Within BEEF-vdW, a neutral Nb vacancy (site 1 of 4) in TaNb7N5 (Amm2) (26-atom cell) is found to have a near-Fermi-level density of states (DOS, window half-width ≈ 0.4 eV) of 0.529 states/eV per atom.